Compound, Symmetry, Method, Remark, Energy of mixing from Pt and Ir in the Fm-3m structure [meV/atom]
IrPt3, #221, DFT (LDA), doubtful: it includes the strain energy of another functional's geometry, 82.34